Calculated properties

Within r2SCAN, a neutral tantalum vacancy (VTa) (next to 2 Mo, 2 Ta and 4 W) in Ta3W3Mo2 [Amm2, orthorhombic] (32-atom supercell, referenced to the pure elements) is found to have an energy of formation of 4.42 eV.
Within rMS-RPBEl, a neutral Pt vacancy (site 2 of 3) in Pt5Cu3 [R-3m] (32-atom cell, Cu-rich) (remark: doubtful: it includes the strain energy of another functional's geometry) is found to have an energy of formation of 1.36 eV.
A neutral V-on-Ru antisite in V6MnRu [Amm2] (32-atom cell, from the pure elements) was studied in PBEsol, where its energy of formation equals 1.14 eV.
The neutral oxygen interstitial (O_i) in Y2Sc3GaN6 [C2/m, monoclinic] (36-atom supercell, referenced to the pure elements) was studied in PBEsol (remark: doubtful: it relaxed to a cell whose proportions differ from the given one's by over 8%), where its energy of formation equals -0.58 eV.